Calculated properties

| compound | symmetry | case | theory | remark | result |
|---|---|---|---|---|---|
| AgLaSeTe | R-3m | - | PBEsol | - | theoretical widest gap near the Fermi level 1.162 eV; theoretical gap between filled and empty levels 1.162 eV |
| MoSSe | - | Cl atom occupying a Se lattice site in a sheet, 1 in 12 | HSE06 | - | theoretical widest gap near the Fermi level 1.784 eV; theoretical gap between filled and empty levels 0.000 eV |
| Ra2Sn | Fm-3m | neutral Sn-on-Ra antisite, 24-atom cell | HISS+SOC | doubtful | theoretical widest gap near the Fermi level 0.387 eV; theoretical gap between filled and empty levels 0.387 eV |
| Bi3AsS6 | Cmc21 | - | HSE06 | - | theoretical widest gap near the Fermi level 2.021 eV; theoretical gap between filled and empty levels 2.021 eV |
| Cd5PbS2Se4 | Cm | - | mBJ | - | theoretical widest gap near the Fermi level 1.807 eV; theoretical gap between filled and empty levels 1.807 eV |
| ordered In0.625Al0.375As | Cm | Fe atom occupying an Al lattice site (site 2 of 3), 1 in 6 | r²SCAN0 | - | theoretical widest gap near the Fermi level 1.758 eV; theoretical gap between filled and empty levels 1.758 eV; net spin moment of the cell 5 μB; largest spin moment on one atom 3.933 μB |
| HMnCl3 | P-1 | neutral Mn vacancy, 30-atom cell | HSE06 | not the ground state | theoretical widest gap near the Fermi level 1.690 eV; theoretical gap between filled and empty levels 0.321 eV; net spin moment of the cell 23 μB; largest spin moment on one atom 4.561 μB |
| PbCaSr2Te4 | P2/m | - | DD-r²SCANH | - | theoretical widest gap near the Fermi level 3.059 eV; theoretical gap between filled and empty levels 3.059 eV |